First-principles data

| Compound | Theory | Remark | Result |
|---|---|---|---|
| P4/nmm SnO(001) on I4/mmm Ca2ZnN2(001) | r2SCAN+rVV10 | - | ideal work of separation (W_sep) 0.378 J/m2; shortest distance across the interface 3.54 Å; interface dipole potential 1.57 eV |
| InGaO3 (11-20) (P6_3/mmc) covered by RuAl (100) (Pm-3m) | r2SCAN+rVV10 | this method failed a lab check: work of separation | ideal work of separation (W_sep) 2.73 J/m2 |
| TlErS2 (0001) (R-3m) covered by TiSi2 (021) (Cmcm) | r2SCAN+rVV10 | this method failed a lab check: work of separation | ideal work of separation (W_sep) 0.360 J/m2 |
| P63/mmc Zr2InN(0001) on Fd-3m LaPt2(111) | r2SCAN+rVV10 | - | ideal work of separation (W_sep) 3.48 J/m2; shortest distance across the interface 2.79 Å; Φ(Zr2InN) − Φ(LaPt2) 0.711 eV |
| W (110) (Im-3m) covered by PrCd (110) (Pm-3m) | r2SCAN+rVV10 | - | ideal work of separation (W_sep) 3.00 J/m2; shortest distance across the interface 2.83 Å; Φ(PrCd) − Φ(W) -1.48 eV |
| ZnSe (100) (F-43m) covered by CuAl2 (110) (I4/mcm) | r2SCAN+rVV10 | this method failed a lab check: work of separation | ideal work of separation (W_sep) 0.969 J/m2 |
| InGaZnO4 (11-20) (R3m) covered by AlP (110) (F-43m) | r2SCAN+rVV10 | - | ideal work of separation (W_sep) 1.38 J/m2; shortest distance across the interface 1.71 Å; interface dipole potential 0.798 eV |
| CoSn2 (110) (I4/mcm) covered by Ta2Te3 (20-1) (C2/m) | r2SCAN+rVV10 | - | ideal work of separation (W_sep) 0.477 J/m2; shortest distance across the interface 2.84 Å; Φ(Ta2Te3) − Φ(CoSn2) 0.306 eV |